| formula | space group | case | theory | remark | substitution energy [eV] |
|---|---|---|---|---|---|
| Sc3CuZn3Si2 | P31m | Sn substituting for Si, 1 in 6 | MS-PBEl | doubtful: it includes the strain energy of another functional's geometry | 0.51 |
| Cs2SnCl4Br2 | I4/mmm | O(Cl), 1 out of 16 | HSE | - | 1.89 |
| Ca2ZnGa3Al4 | P-4m2 | Cu substituting for Ga (4-fold site), 1 in 12 | LDA | doubtful: it includes the strain energy of another functional's geometry | -0.13 |
| Cu2HgSnS2Te2 | Fmm2 | Ga(Hg), 1 out of 4 | r²SCAN+SOC | doubtful: it includes the strain energy of another functional's geometry | -0.43 |